At the OFR2 level, NiPd4Au6 [C2/m] shows a mass per unit volume of 16.08 g cm⁻³ and a N(EF) of 0.48 per eV per atom.
At the vdW-DF-cx level, Sb2TeSe2 [R-3m] shows a mass per unit volume of 6.23 g cm⁻³ and a ΔE vs. competing phases of 35 meV/atom.
At the DFT-r2SCAN level, Li3LaAs2 [Pbcn] shows a mass per unit volume of 4.25 g cm⁻³ and a crystal binding energy relative to isolated atoms of 3.53 eV atom⁻¹.
According to r2SCAN+rVV10, CuCo2Se3 [P21/m] has a mass per unit volume of 5.82 g cm⁻³, a ΔE vs. competing phases of 138 meV/atom and a crystal binding energy relative to isolated atoms of 3.89 eV atom⁻¹.
At the r2SCAN+rVV10 level, WAg4Te4 [P1] shows a mass per unit volume of 8.57 g cm⁻³, a ΔE vs. competing phases of 178 meV/atom, a crystal binding energy relative to isolated atoms of 3.37 eV atom⁻¹ and a N(EF) of 0.16 per eV per atom.
At the DFT-r2SCAN level, Zn2MnHf [R-3m] shows a mass per unit volume of 9.62 g cm⁻³, a ΔE vs. competing phases of -2 meV/atom, a crystal binding energy relative to isolated atoms of 3.36 eV atom⁻¹ and a N(EF) of 0.46 per eV per atom.
At the DFT-r2SCAN level, Ti2WMo2Mn6In [Immm] shows a mass per unit volume of 8.42 g cm⁻³, a crystal binding energy relative to isolated atoms of 4.12 eV atom⁻¹ and a N(EF) of 0.744 per eV per atom.
According to DFT-r2SCAN, AlGa2Mn2Si [Pmm2] has a mass per unit volume of 6.17 g cm⁻³, a ΔE vs. competing phases of 141 meV/atom, a crystal binding energy relative to isolated atoms of 3.51 eV atom⁻¹ and a N(EF) of 0.38 per eV per atom.
At the r2SCAN+rVV10 level, VSb2Se6 [P-31m] shows a mass per unit volume of 5.64 g cm⁻³, a crystal binding energy relative to isolated atoms of 3.42 eV atom⁻¹ and a N(EF) of 0.237 per eV per atom.
At the r2SCAN+rVV10 level, BiGeS4 [P21/c] shows a mass per unit volume of 4.67 g cm⁻³, a ΔE vs. competing phases of 147 meV/atom and a crystal binding energy relative to isolated atoms of 3.39 eV atom⁻¹.
According to DFT-r2SCAN, MgYLaO4 [P4/nmm] has a mass per unit volume of 4.71 g cm⁻³, a ΔE vs. competing phases of 348 meV/atom and a crystal binding energy relative to isolated atoms of 6.22 eV atom⁻¹.
At the r2SCAN+rVV10 level, SnOHBr [P-421c] shows a mass per unit volume of 4.66 g cm⁻³, a ΔE vs. competing phases of 5 meV/atom and a crystal binding energy relative to isolated atoms of 3.61 eV atom⁻¹.
At the r2SCAN+U level, GaMnZnCuO4 [I-4] shows a mass per unit volume of 5.41 g cm⁻³ and a N(EF) of 0.003 per eV per atom.
According to DFT-r2SCAN, CoSn2Si2 [P1] (no spin) has a mass per unit volume of 5.16 g cm⁻³, a crystal binding energy relative to isolated atoms of 4.28 eV atom⁻¹ and a N(EF) of 0.234 per eV per atom.
According to r2SCAN+rVV10, CsGa3Te8Cl12 [Pm] has a mass per unit volume of 3.57 g cm⁻³, a ΔE vs. competing phases of 30 meV/atom and a crystal binding energy relative to isolated atoms of 2.89 eV atom⁻¹.
At the DFT-r2SCAN level, NaAlH4 [I41/a] shows a mass per unit volume of 1.32 g cm⁻³, a ΔE vs. competing phases of -14 meV/atom and a crystal binding energy relative to isolated atoms of 2.54 eV atom⁻¹. Experimentally, NaAlH4 (I41/a) has a density of 1.28 g/cm³ (tetragonal).